Computed values

When orthorhombic NbTi$_3$Si$_8$ (space group No. 25) (uniaxial [100] strain of -2%) is calculated with PBEsol (remark: doubtful: the average over energy may be far from the value at the Fermi level itself, and can even change the other way), the average DOS within approximately ±0.4 eV of the Fermi level is 0.323 states/eV per atom. When Cu3TaAs2I2 (space group Cm) is calculated with PBE, the average DOS within approximately ±0.4 eV of the Fermi level is 0.303 states/eV per atom. We ran r2SCAN on monoclinic Sn$_6$SiC$_5$ (space group No. 8) and found that its average DOS within approximately ±0.4 eV of the Fermi level is 0.234 states/eV per atom. We ran r2SCAN on monoclinic ordered Si$_{3.5}$Ge$_{0.5}$C$_3$ (space group No. 8) (at 2 GPa) and found that its average DOS within approximately ±0.4 eV of the Fermi level is 0.147 states/eV per atom. We ran PBEsol on orthorhombic Mn$_3$Co$_2$RuGe$_6$ (space group No. 65) (remark: doubtful) and found that its average DOS within approximately ±0.4 eV of the Fermi level is 0.785 states/eV per atom and its spin polarisation near the Fermi level is -7.54 %. When orthorhombic ordered TiGe$_{0.5}$Si$_{1.5}$ (space group No. 21) ([001] axis strained by +1.5%, remaining dimensions unchanged) is calculated with r2SCAN (remark: doubtful: the average over energy may be far from the value at the Fermi level itself, and can even change the other way), the average DOS within approximately ±0.4 eV of the Fermi level is 0.348 states/eV per atom. We ran AM05 on tetragonal Mo$_8$N$_5$ (space group No. 115) and found that its average DOS within approximately ±0.4 eV of the Fermi level is 0.608 states/eV per atom. We ran PBE on W3MoB8 (space group P3m1) (+3.38% shear strain between [11-20] and [1-100]) and found that its average DOS within approximately ±0.4 eV of the Fermi level is 0.284 states/eV per atom, its energy relative to the unstrained structure is 7.459 meV atom⁻¹ and its tangential stress is 7.654 GPa.